DFT results

near-interface oxygen vacancy in a-ZrO2/a-Al2O3 (1.7 Å into the amorphous ZrO2 from interface 2, at a site bonded to 1 Al + 2 Zr) was studied in TASK (remark: one site in one model; shallow levels aren't counted; a nearby site is lower; a lower state of another sort isn't counted; includes a wider rearrangement of the stack; the carrier is trapped on other atoms nearby; a lower structure may be missing), where its equilibrium trap charge state with E_F at E_v of a-ZrO2 equals 2 e and its stable charge state with the Fermi level at the conduction band minimum of a-ZrO2 equals 0.00 e.

Within HISS, near-interfacial H_i defect in an a-ZrO2/a-SiO2 stack (1.3 Å into the amorphous SiO2 from interface 1, bonded to 1 O at charge +1, bonded to 1 Si at charge -1) (remark: one site in one model; shallow levels aren't counted; its depth differs with its charge) is found to have an equilibrium trap charge state with E_F at E_v of a-ZrO2 of 1 e and a stable charge state with the Fermi level at the conduction band minimum of a-ZrO2 of -1 e.